Cs2LiGaCl6 (Fm-3m), at 1 GPa by HSE12s -> calculated direct gap Eg,dir 4.276 eV
Na2PbCdCl6 (R3), +0.5% uniaxial strain along [1-100] by DFT-HSE06 -> calculated direct gap Eg,dir 4.810 eV
LiMg2NTe (P4/mmm, tetragonal) by HSE12 -> calculated direct gap Eg,dir 2.260 eV
Sn2Ge2S3Se (Cm), +2% biaxial strain in the (001) plane, other dimensions held by DFT (LDA) -> calculated direct gap Eg,dir 0.273 eV
wurtzite CdSe (P63mc), +0.75% uniaxial strain along [11-20] by DFT-HSE06 -> calculated direct gap Eg,dir 1.551 eV; vs lab value: unstrained CdSe (α, P63mc): band gap 1.74 eV (298 K)
Zr2SSeTe2 (Imm2) by DFT-PBEsol (remark: doubtful: the gap is so narrow that the bands may be crossed or inverted) -> calculated direct gap Eg,dir 0.231 eV
SrCd3O4 (Pm-3m, cubic) by HISS+SOC -> calculated direct gap Eg,dir 2.653 eV
TlCl2Br (Cm), at 4.5 GPa by HSE06+D3 -> calculated direct gap Eg,dir 2.933 eV
AlGa2PAs2 (I-4m2, tetragonal), uniaxial [100] strain of +1% by DFT-HSE06 -> calculated direct gap Eg,dir 2.140 eV
ScSi2TaO8 (I-4m2, tetragonal) by DFT-HSE06 -> calculated direct gap Eg,dir 5.646 eV, harmonic mean of the directional hole effective masses 2.356 m_e
CaMg3Se4 (Cm, monoclinic), under 2 GPa pressure by evGW0@PBEsol -> calculated direct gap Eg,dir 3.239 eV
B3NP2 (Imm2), -1.5% uniaxial strain along [010] by PBEsol0 -> calculated direct gap Eg,dir 2.691 eV
CdLu2SiO6 (R-3, rhombohedral) by DFT-HSE06 -> calculated direct gap Eg,dir 5.372 eV
CaZnO2 (P-4m2) by DFT-HSE06 -> calculated direct gap Eg,dir 3.483 eV
Zn6Te5S (Cm, monoclinic), +1% (001) biaxial strain by TASK -> calculated direct gap Eg,dir 1.771 eV
ordered Cs0.5Rb1.5Te (P-4m2, tetragonal) by DFT (LDA) -> calculated direct gap Eg,dir 1.706 eV
B4P2BiSb (P-4m2, tetragonal) by rev-vdW-DF2 -> calculated direct gap Eg,dir 0.499 eV
BaMgH2O2At2 (Cm, monoclinic) by DFT-HSE06 -> calculated direct gap Eg,dir 3.352 eV
Ga2AlN2P (Imm2, orthorhombic), +1% (100) biaxial strain by B1WC -> calculated direct gap Eg,dir 1.049 eV
Cd4Zn2S3Se3 (P3m1, trigonal) by CAM-B3LYP -> calculated direct gap Eg,dir 4.314 eV
Ba2CuO2F (R-3m, rhombohedral), +2% (0001) biaxial strain by RS-DDH -> calculated direct gap Eg,dir 4.734 eV
TiSiC2 (P-4m2), at 6 GPa by DFT-PBEsol -> calculated direct gap Eg,dir 0.348 eV
RbMgN3O6 (R3, rhombohedral) by r2SCAN-L -> calculated direct gap Eg,dir 2.786 eV
8H-SiC, under 2 GPa pressure by HISS -> calculated direct gap Eg,dir 4.461 eV; vs lab value: SiC (3C, F-43m) at ambient pressure: smallest direct gap 6.0 eV (298 K)